Computed values

According to DFT (r2SCAN), Ba3InN (C2/m) has a field gradient Vzz at N of -0.94 10²¹ V/m², an asymmetry η of the gradient at N of 0.02 and a frequency of ¹⁴N's highest NQR line of 0.449 MHz.
According to DFT (r2SCAN), Ba3BiN (P63/mmc) has a field gradient Vzz at N of -0.74 10²¹ V/m², an asymmetry η of the gradient at N of 0.00 and a quadrupole coupling of ¹⁴N of 0.365 MHz.